Calculated properties

At the r2SCAN meta-GGA level, lead(II) selenide [Fm-3m] shows a QTAIM atomic charge of Pb surrounded by 6 Se of 0.95 e and a QTAIM atomic charge of Se surrounded by 6 Pb of -0.95 e.

According to RPBE//r2SCAN+rVV10, the reaction Zn* + 2 F* + Al(CH3)3(g) → Zn vacancy + ZnF(CH3)(g) + AlF(CH3)2(g) at a top Zn atom (originally bonded to 5 F) on (101)-oriented ZnF2 surface (1.32 nm² cell) (remark: r2SCAN+rVV10 missed its lab check on which materials etch) has an overall reaction energy, normalised to the number of atoms removed of 0.57 eV.